compound, symmetry, theory, calculated band gap [eV]
SnSi₃Ge₄, "P4̄3m, No. 215", HSE06, 0.80